LiMg2Ga (Fm-3m) / DFT-r2SCAN / magnetization M: 0.0 μB per atom
CGaHf<sub>2</sub> (P6<sub>3</sub>/mmc) / DFT-r2SCAN / magnetization M: 0.0 μB per atom
Al<sub>5</sub>Rh<sub>4</sub>Ta (P4/mmm) / DFT-r2SCAN / magnetization M: 0.0 μB per atom
CCsNO (Ima2) / DFT-r2SCAN / magnetization M: 0.0 μB per atom
AgHf<sub>2</sub>O<sub>12</sub>P<sub>3</sub> (R-3c) / DFT-r2SCAN / magnetization M: 0.0 μB per atom
HfNi<sub>2</sub>Sb (P6<sub>3</sub>/mmc) / DFT-PBEsol / magnetization M: 0.0 μB per atom
B<sub>4</sub>NbTi<sub>2</sub> (Imm2) / DFT-r2SCAN / magnetization M: 0.0 μB per atom
Sr4Bi2O (I4mm) / r2SCAN+rVV10 / magnetization M: 0.0 μB per atom
Mg2Rh5AlB2 (P4/mbm) / DFT-r2SCAN / magnetization M: 0.0 μB per atom
ordered Mg<sub>0.25</sub>Cd<sub>0.5</sub>Zn<sub>0.25</sub>Te (I-4) / DFT-r2SCAN / magnetization M: 0.0 μB per atom
Fe<sub>5</sub>Ni<sub>4</sub> (I4/mmm) / DFT-r2SCAN / magnetization M: 1.9 μB per atom
GaO<sub>4</sub>P (P6<sub>2</sub>22) / DFT-r2SCAN / magnetization M: 0.0 μB per atom
Fe<sub>6</sub>Ge<sub>6</sub>Zr (P6/mmm) / DFT-r2SCAN / magnetization M: 0.0 μB per atom
MnNi12Sb3 (P4/mmm) / DFT-PBEsol (remark: the magnetic order is undecided) / magnetization M: 0.0 μB per atom
GaPtSr (P2<sub>1</sub>3) / DFT-r2SCAN / magnetization M: 0.0 μB per atom
InN<sub>2</sub>Zr<sub>3</sub> (P6<sub>3</sub>/mmc) / DFT-r2SCAN / magnetization M: 0.0 μB per atom
NiAs-type IrSb / r2SCAN+rVV10 / magnetization M: 0.0 μB per atom
CrO<sub>2</sub>Pd (R-3m) / DFT-r2SCAN / magnetization M: 0.0 μB per atom
Au<sub>6</sub>LaSr<sub>2</sub> (P6/mmm) / DFT-r2SCAN / magnetization M: 0.0 μB per atom
RbLaS2 (R-3m) / r2SCAN+rVV10 / magnetization M: 0.0 μB per atom
Hf2Ti2N3 (C2/m) / DFT-r2SCAN / magnetization M: 0.0 μB per atom
GeVZr (I4/mmm) / DFT-r2SCAN / magnetization M: 0.0 μB per atom
orthorhombic GeMgN<sub>2</sub> / r2SCAN+rVV10 / magnetization M: 0.0 μB per atom
pyrochlore Bi<sub>2</sub>O<sub>7</sub>Sn<sub>2</sub> (Fd-3m) / DFT-r2SCAN / magnetization M: 0.0 μB per atom